gaseous SbCl3(PH3), name: trichloro(phosphine)antimony; ωB97M-V//ωB97X-D3(BJ) (remark: not checked against measurements); vertical ionisation energy (VIE): 9.84 eV; EA_v: 0.35 eV; EA_ad (anion is a loosely bound fragment complex): 1.86 eV; anion vertical detachment energy (anion consists of loosely bound fragments): 3.78 eV
gaseous CoCp(C2H4), name: (cyclopentadienyl)(ethylene)cobalt; ωB97M-V//ωB97X-D3(BJ) (remark: not checked against measurements); vertical ionisation energy (VIE): 7.35 eV; adiabatic ionization potential: 6.72 eV; electron affinity (adiabatic): 0.50 eV; first VDE of the corresponding monoanion: 0.57 eV
gaseous GaMe2(NiPr2), name: (diisopropylamido)dimethylgallium; ωB97M-V//ωB97X-D3(BJ); vertical ionisation energy (VIE): 7.61 eV
gaseous Lu(OH)3, name: trihydroxolutetium; CCSD(T)//ωB97X-D3(BJ) (remark: not checked against measurements); vertical ionisation energy (VIE): 10.74 eV; adiabatic ionization potential: 10.00 eV; EA_v: 0.17 eV; electron affinity (adiabatic): 0.47 eV; first VDE of the corresponding monoanion: 0.69 eV
gaseous MoCl2(OH), name: dichloro(hydroxo)molybdenum; ωB97M-V//ωB97X-D3(BJ) (remark: not checked against measurements); vertical ionisation energy (VIE): 9.08 eV; adiabatic ionization potential: 8.52 eV; EA_v: 1.22 eV; electron affinity (adiabatic): 1.85 eV; first VDE of the corresponding monoanion: 2.86 eV
gaseous IrBr(CO)3, name: bromotricarbonyliridium; B2GP-PLYP-D3(BJ)//ωB97X-D3(BJ) (remark: not checked against measurements); vertical ionisation energy (VIE): 9.26 eV; adiabatic ionization potential: 9.14 eV; EA_v: 1.30 eV; electron affinity (adiabatic): 1.66 eV; first VDE of the corresponding monoanion: 2.03 eV
gaseous Ge(NHMe)(NEtMe), name: (ethylmethylamido)(methylamido)germanium; PBE0-D3(BJ)//ωB97X-D3(BJ) (remark: not checked against measurements); vertical ionisation energy (VIE): 7.68 eV; adiabatic ionization potential: 7.31 eV
gaseous SiOBr, name: bromooxosilicon; ωB97M-V//ωB97X-D3(BJ) (remark: not checked against measurements); vertical ionisation energy (VIE): 9.95 eV; EA_v: 2.74 eV; electron affinity (adiabatic): 3.33 eV; first VDE of the corresponding monoanion: 3.75 eV
gaseous AlCl2(NSi2H6), name: dichloro(disilylamido)aluminium; ωB97M-V//ωB97X-D3(BJ); vertical ionisation energy (VIE): 10.12 eV
gaseous HfEtCl3, name: trichloro(ethyl)hafnium; ωB97M-V//ωB97X-D3(BJ) (remark: not checked against measurements); vertical ionisation energy (VIE): 9.96 eV; adiabatic ionization potential: 9.09 eV; EA_v: 0.20 eV; electron affinity (adiabatic): 0.77 eV; first VDE of the corresponding monoanion: 1.82 eV
gaseous BH2(OtBu), name: (tert-butoxy)borane; PBE0-D3(BJ)//ωB97X-D3(BJ) (remark: not checked against measurements); vertical ionisation energy (VIE): 10.19 eV; adiabatic ionization potential: 9.52 eV
gaseous BF2I, name: difluoroiodoborane; B2GP-PLYP-D3(BJ)//ωB97X-D3(BJ); vertical ionisation energy (VIE): 10.37 eV; adiabatic ionization potential: 10.13 eV
gaseous SeF2, name: selenium difluoride; B2GP-PLYP-D3(BJ)//ωB97X-D3(BJ) (remark: not checked against measurements); vertical ionisation energy (VIE): 9.96 eV; adiabatic ionization potential: 9.81 eV; EA_v: 0.18 eV; first VDE of the corresponding monoanion: 3.22 eV
gaseous GeMe2I2, name: diiododimethylgermane; CCSD(T)//ωB97X-D3(BJ) (remark: not checked against measurements); vertical ionisation energy (VIE): 9.11 eV; adiabatic ionization potential with rearrangement of the cation: 8.78 eV; electron affinity (adiabatic): 1.21 eV
gaseous MoCl(OMe), name: chloro(methoxo)molybdenum; B2GP-PLYP-D3(BJ)//ωB97X-D3(BJ) (remark: not checked against measurements); vertical ionisation energy (VIE): 7.82 eV; adiabatic ionization potential: 7.28 eV; electron affinity (adiabatic): 1.39 eV; first VDE of the corresponding monoanion: 1.94 eV
gaseous Al(OAc)2, name: bis(acetato)aluminium; PBE0-D3(BJ)//ωB97X-D3(BJ) (remark: not checked against measurements); vertical ionisation energy (VIE): 7.12 eV; adiabatic ionization potential: 5.49 eV; EA_v: 0.27 eV; adiabatic electron affinity (rearranged anion): 1.06 eV; anion vertical detachment energy (after anion rearrangement): 2.82 eV
gaseous InH(NMe3), name: hydrido(trimethylamine)indium; PBE0-D3(BJ)//ωB97X-D3(BJ) (remark: not checked against measurements); vertical ionisation energy (VIE): 6.80 eV; adiabatic ionization potential: 6.61 eV
gaseous GeH2Et, name: ethyldihydridogermanium; PBE0-D3(BJ)//ωB97X-D3(BJ) (remark: not checked against measurements); vertical ionisation energy (VIE): 7.98 eV; adiabatic ionization potential: 7.19 eV; EA_v: 0.75 eV; electron affinity (adiabatic): 1.39 eV; first VDE of the corresponding monoanion: 1.86 eV
gaseous RhClBr2, name: dibromochlororhodium; ωB97M-V//ωB97X-D3(BJ) (remark: not checked against measurements; a ground state's spin is unsure); vertical ionisation energy (VIE): 9.81 eV; EA_v: 3.10 eV; electron affinity (adiabatic): 4.21 eV
gaseous WF5(OSiMe3), name: pentafluoro(trimethylsiloxo)tungsten; B2GP-PLYP-D3(BJ)//ωB97X-D3(BJ) (remark: not checked against measurements); vertical ionisation energy (VIE): 11.31 eV; adiabatic ionization potential: 10.00 eV; EA_v: 1.72 eV; electron affinity (adiabatic): 2.38 eV; first VDE of the corresponding monoanion: 3.02 eV
gaseous InCp, name: (cyclopentadienyl)indium; PBE0-D3(BJ)//ωB97X-D3(BJ) (remark: not checked against measurements); vertical ionisation energy (VIE): 8.41 eV; adiabatic ionization potential: 7.74 eV
gaseous Ta(NMe2)3, name: tris(dimethylamido)tantalum; ωB97M-V//ωB97X-D3(BJ) (remark: not checked against measurements); vertical ionisation energy (VIE): 5.08 eV; adiabatic ionization potential: 4.99 eV
gaseous AlH(SH), name: hydrido(sulfanyl)aluminium; CCSD(T)//ωB97X-D3(BJ) (remark: not checked against measurements); vertical ionisation energy (VIE): 7.93 eV; adiabatic ionization potential: 7.13 eV; EA_v: 1.16 eV; electron affinity (adiabatic): 1.56 eV; first VDE of the corresponding monoanion: 1.88 eV
gaseous AsEt3, name: triethylarsine; B2GP-PLYP-D3(BJ)//ωB97X-D3(BJ); vertical ionisation energy (VIE): 8.28 eV; adiabatic ionization potential: 7.60 eV